DFT results

* GaAs, Sn replacing As, charge -1, no free-carrier scattering: r²SCAN + T-matrix and Boltzmann transport (remark: this method missed its lab check on dopants that give free carriers; the defect's scattering is probably a little low) defect density threshold for 10% suppression of κph at T = 300 K 2.3e+19 cm^-3, defect density threshold for 50% suppression of κph at T = 300 K 4.7e+20 cm^-3
* bixbyite In2O3 (space group Ia-3, no. 206), Fe replacing In, in its lowest form at each charge: HSE (remark: the supercell may bias an open shell's anisotropy; not checked against measurements) ΔEf (q = 0) at a hydrostatic volume change ΔV/V0 = -1.5% -112 meV, ΔEf (q = 0) at a hydrostatic volume change ΔV/V0 = +1.5% 107 meV, formation energy relative to the unstrained crystal at -2% biaxial strain in the (001) plane, most stable orientation, defect charge 0 -157 meV, formation energy relative to the unstrained crystal at +2% biaxial strain in the (001) plane, most stable orientation, defect charge 0 142 meV, E_form(ε = -1%) − E_form(ε = 0), uniaxial σ ∥ [110], q = 0, lowest-energy orientation -33 meV, E_form(ε = +1%) − E_form(ε = 0), uniaxial σ ∥ [110], q = 0, lowest-energy orientation 16 meV
* gaseous IrO2⁻, anion of: iridium dioxide: ωB97M-V//ωB97X-D3(BJ) multiplicity of the most stable spin state 1
* reaction Ir(MeCp)(chd)* → Ir(cyclo[CH2CHCHCHCHCH])(MeCp)* + H* on Ir(111) precovered with 5.6 NH per nm², 1.61 nm² cell, chd: 1,3-cyclohexadiene: harmonic transition-state theory on optB88-vdW//rev-vdW-DF2 (remark: the same calculation in rev-vdW-DF2 missed its lab check on clean surfaces' barriers; the layer has a lower arrangement that the search missed; the search may have missed a lower arrangement of the layer; may be too fast, as any rise to the separated fragments isn't counted) log10 of the rate constant of the forward reaction in s⁻¹ at 200 °C -0.7, log10 of the rate constant of the forward reaction in s⁻¹ at 300 °C 1.6, log10 of the rate constant of the forward reaction in s⁻¹ at 400 °C 3.3, base-10 logarithm of the reaction probability per incident gas molecule at 300 °C, if not blocked by the layer -6.2
* otherwise hydrogen-terminated Si(001) 2x1 surface with rebonded SB-type steps, reaction Si3H8(g) → SiH(SiH3)2* + H* (dissociative adsorption) at the two atoms of the upper terrace's last dimer (bare Si and bare Si), 4.73 nm² cell: transition-state theory on HSE06-D3(BJ)//r²SCAN+rVV10 with a CCSD(T) cluster correction (remark: r2SCAN+rVV10 missed its lab check on barriers) log10 k (s⁻¹) for barrier crossing from the adsorbed state, 800 °C 10.5, log10 k (s⁻¹) for barrier crossing from the adsorbed state, 1000 °C 10.8
* the second intermediate in the aqueous cleavage of the Si-F bond of SiF3-F by H3PO4, 3 further explicit waters, etchant at 1 mol/L, associative path; at this point: adduct: ωB97M-V/SMD//B3LYP-D4 Si-F Wiberg bond order (bond to the leaving group) 0.49, IAO-derived charge of the silicon center 1.99 e, charge of the departing F atom in the intrinsic atomic orbital basis -0.61 e
* hexagonal Mg3Pt (space group P6_3/mmc, no. 194), r2SCAN structure: LAK product of bulk resistivity and electron mean free path for current along a, with constant mean free path 11.3 ×10⁻¹⁶ Ω m², resistivity–mean free path product for transport along c, constant-λ approximation 10.5 ×10⁻¹⁶ Ω m², resistivity × mean free path (constant MFP, based on direction-averaged conductivity) 11.0 ×10⁻¹⁶ Ω m²
* an isolated pair of neutral F and Tl atoms, lowest electronic state found, relative to the separate atoms: scalar-relativistic PBE0 (remark: not checked against measurements; lacks spin-orbit coupling, which matters here) interatomic potential energy U(r) at r = 1.5 Å 2.764 eV, interatomic potential energy U(r) at r = 1.6 Å -0.719 eV, interatomic potential energy U(r) at r = 1.8 Å -4.044 eV